formula; symmetry; case; functional; result
YHfP2; R-3m, #166; -; r2SCAN meta-GGA; "lattice constant a 3.827 Å; lattice constant c 18.97 Å; density 6.820 g/cm³; mean distance to the nearest neighbour 2.683 Å"
Zr2Ti3Ir; R-3m, #166; -; r2SCAN meta-GGA; "lattice constant a 5.594 Å; lattice constant c 12.17 Å; density 7.830 g/cm³; mean distance to the nearest neighbour 2.732 Å"
Ti8Fe2ZnCd; I4/mmm, #139; -; r2SCAN meta-GGA; "lattice constant a 4.179 Å; lattice constant c 21.45 Å; density 5.960 g/cm³; mean distance to the nearest neighbour 2.698 Å; shortest distance from Fe to its first shell of neighbours 2.553 Å; longest distance from Fe to its first shell of neighbours 2.555 Å"
ZnIn2S2Se2; P1, #1; P = 8 GPa; HSE06 hybrid DFT; "lattice constant a 5.341 Å; lattice constant b 5.379 Å; lattice constant c 6.615 Å; density 5.514 g/cm³; mean distance to the nearest neighbour 2.365 Å; shortest distance from Se to its first shell of neighbours 2.404 Å"